{"compound": "Rb2BrI", "space_group": "P4/mmm", "method": "PET-MAD-S 1.6+D3(BJ) (machine-learned potential)", "energy of formation [eV/atom]": -2.03}
{"compound": "orthorhombic MgZn₂Se₃", "space_group": "No. 44", "system": "+3% axial strain in the [001] direction", "method": "DFT-PBEsol", "mean electron mass [m_e]": 0.12}